Computed values

| Compound | System | Method | Remark | Result |
|---|---|---|---|---|
| β-Si₃N₄(0001) terminated with 6.0 NH₂ and 6.0 NH groups per nm² | reaction N-H* + SiMe3Cl → N-SiMe3* + HCl (first ligand exchange), 1.50 nm² cell | transition-state theory on HSE06-D3(BJ)//r2SCAN+rVV10 | r2SCAN+rVV10 missed its lab check on barriers | common logarithm of the rate constant in s⁻¹ for the adsorbed reactant to cross the barrier at 300 °C 2.7; common logarithm of the rate constant in s⁻¹ for the adsorbed reactant to cross the barrier at 400 °C 3.9 |
| SiO₂(101) surface (α-cristobalite) bearing 4.9 OH/nm² as single silanols | reaction O-InMe2* + H2O + H2O → O-InMe(OH)* + CH4 + H2O (co-reactant's ligand exchange; following O-H* + InMe3 → O-InMe2* + CH4; the grafted In is bonded to one O and one OH of the surface), 1.63 nm² cell | transition-state theory on r2SCAN+rVV10 | this method missed its lab check on barriers | common logarithm of the rate constant in s⁻¹ for the adsorbed reactant to cross the barrier at 100 °C -0.9; common logarithm of the rate constant in s⁻¹ for the adsorbed reactant to cross the barrier at 200 °C 2.0; common logarithm of the rate constant in s⁻¹ for the adsorbed reactant to cross the barrier at 300 °C 3.9; common logarithm of the rate constant in s⁻¹ for the adsorbed reactant to cross the barrier at 400 °C 5.3 |
| Si0.5Ge0.5(100)-(2×1), with one Cl on each dimer atom | etch step (*Si)SiCl3 + *Ge-Cl → *Si-*Ge + SiCl4(g) (SiCl4 leaving, with a neighbour's Cl; once the site has reacted with 2 Cl2), 1.22 nm² cell | transition-state theory on r2SCAN+rVV10 | this method missed its lab check on barriers; includes the strain of a crowded layer; one random arrangement of the alloy | log10 of the rate coefficient for barrier crossing in s⁻¹ at 25 °C 4.1; log10 of the rate coefficient for barrier crossing in s⁻¹ at 250 °C 8.0; log10 of the rate coefficient for barrier crossing in s⁻¹ at 600 °C 10.0 |
| otherwise Cl-terminated Si(001)-(2×1) | reaction SiHCl3(g) → SiCl3* + H* (dissociative adsorption) at the two atoms of one dimer (bare Si and bare Si), 2.36 nm² cell | transition-state theory on HSE06-D3(BJ)//r2SCAN+rVV10 | r2SCAN+rVV10 missed its lab check on barriers | lg(k/s⁻¹) for passage over the barrier from the adsorbed state at 800 °C 9.0; lg(k/s⁻¹) for passage over the barrier from the adsorbed state at 1000 °C 9.5 |
| H-covered pseudomorphic Si₀.₇₅Ge₀.₂₅(001)-2×1 with the in-plane lattice of Si, film strain −1.0% | reaction H* + H* → H2(g) (recombinative desorption) at neighbouring atoms of two dimers in one row (Si-H and Si-H), 2.36 nm² cell | transition-state theory on RPBE//r2SCAN+rVV10 | r2SCAN+rVV10 missed its lab check on barriers; one random arrangement of the alloy | log10 of the rate coefficient for crossing the barrier, in s⁻¹, at 400 °C -1.6; log10 of the rate coefficient for crossing the barrier, in s⁻¹, at 600 °C 2.1; log10 of the rate coefficient for crossing the barrier, in s⁻¹, at 800 °C 4.4; log10 of the rate coefficient for crossing the barrier, in s⁻¹, at 1000 °C 6.0 |
| 2×1-reconstructed clean Si(001) | reaction Ga (adatom) + Si (top layer) → Ga (top layer) + Si (adatom) (an adatom's exchange into the top layer), 2.36 nm² cell | transition-state theory on rev-vdW-DF2//r2SCAN+rVV10 | not checked against measurements; a bare dimer is flat rather than buckled in some state | log10 of the rate coefficient for crossing the barrier, in s⁻¹, at 400 °C 2.6; log10 of the rate coefficient for crossing the barrier, in s⁻¹, at 600 °C 4.9; log10 of the rate coefficient for crossing the barrier, in s⁻¹, at 800 °C 6.4; log10 of the rate coefficient for crossing the barrier, in s⁻¹, at 1000 °C 7.4 |
| hydroxylated α-Al₂O₃(0001) surface (15.3 bridging OH nm⁻²) | reaction O-H* + Zr(NEtMe)4 → O-Zr(NEtMe)3* + HNEtMe (first ligand exchange), 1.37 nm² cell | transition-state theory on HSE06-D3(BJ)//r2SCAN+rVV10 | r2SCAN+rVV10 missed its lab check on barriers | common logarithm of the rate constant in s⁻¹ for the adsorbed reactant to cross the barrier at 100 °C 7.2; common logarithm of the rate constant in s⁻¹ for the adsorbed reactant to cross the barrier at 200 °C 8.4; common logarithm of the rate constant in s⁻¹ for the adsorbed reactant to cross the barrier at 300 °C 9.1; common logarithm of the rate constant in s⁻¹ for the adsorbed reactant to cross the barrier at 400 °C 9.6 |
| otherwise clean Si₀.₂₅Ge₀.₇₅(001) 2×1 surface | reaction H* + H* → H2(g) (recombinative desorption) at neighbouring atoms of two dimers in one row (Si-H and Si-H), 2.51 nm² cell | transition-state theory on RPBE//r2SCAN+rVV10 | r2SCAN+rVV10 missed its lab check on barriers; one random arrangement of the alloy | log10 of the rate coefficient for crossing the barrier, in s⁻¹, at 300 °C -2.4; log10 of the rate coefficient for crossing the barrier, in s⁻¹, at 400 °C -0.1; log10 of the rate coefficient for crossing the barrier, in s⁻¹, at 500 °C 1.6 |